Computed values

Neutral Va<sub>B</sub> in Al<sub>2</sub>BP<sub>3</sub> (space group I-4m2) (30-atom simulation cell) was studied in GGA-PBEsol (remark: doubtful: the moment doesn't fit the electron count, so bands are partly filled on this k-mesh), where its net spin moment of the cell equals 0.767 μB and its largest spin moment on one atom equals 0.024 μB.
Within GGA-PBE, a neutral O interstitial in monoclinic NaOH (space group P21/m) (24-atom cell) is found to have a net spin moment of the cell of 2 μB and a largest spin moment on one atom of 0.905 μB.
Neutral Va<sub>P</sub> in a sheet of WCu<sub>2</sub>P<sub>2</sub>Cl<sub>2</sub> (28-atom simulation cell) was studied in r²SCAN, where its net spin moment of the cell equals 1 μB and its largest spin moment on one atom equals 0.307 μB.
Within r²SCAN, Ti<sub>Bi</sub> in Bi<sub>2</sub>YO<sub>4</sub>Cl (space group P4/mmm) (1/8 substitution) is found to have a net spin moment of the cell of 1 μB and a largest spin moment on one atom of 0.744 μB.